Computed values

At the RPBE//r²SCAN+rVV10 level, AlN(10-10), with one OH on each top Al and one H on each top N, after replacing 4.3 OH per nm² by Br (0.93 nm² cell) (remark: the starting surface has a lower form) shows a vacuum-level shift ΔE_vac from the unmodified surface, with the slab-interior potential as reference of 0.96 eV.